Computed values

Q: What does MACE-MPA-0+D3(BJ) (machine-learned potential) give for tetragonal AuK₅O₂S (space group P4/mmm, no. 123)?
A: The compression modulus is 28 GPa.

Q: What does DD-PBE0 give for rhombohedral Ca₂SSe (space group R3̄m, no. 166) ([0001] axis strained uniaxially by +1.5%)?
A: The calculated minimum vertical band gap is 4.193 eV.

Task: estimate the PBEsol result for tetragonal ZnNiCoGe (space group I4̄m2, no. 119).
Answer: compression modulus 191 GPa

Task: estimate the r2SCAN result for YRuCu (space group Imma) (+2% biaxial strain in the (001) plane).
Answer: average volume per atom 17.2 Å³/atom

Task: estimate the PET-OMAD-S (machine-learned potential) result for tetragonal ZnAg₃ (space group I4/mmm, no. 139).
Answer: E_form -0.04 eV/atom

Q: What does HSE06 give for monoclinic SrH₄O₂Cl₂ (space group C2/m, no. 12) (remark: doubtful: it relaxed to a cell whose proportions differ from the given one's by over 8%)?
A: The calculated band-gap energy is 6.80 eV.

Task: estimate the HSE06 result for trigonal GaInScN₃ (space group P3m1, no. 156) (under 12 GPa).
Answer: calculated band-gap energy 2.93 eV

Task: estimate the r2SCAN+D3(BJ)-ATM result for hexagonal GaPd₂Mg (space group P6₃/mmc, no. 194).
Answer: calculated band-gap energy 0.00 eV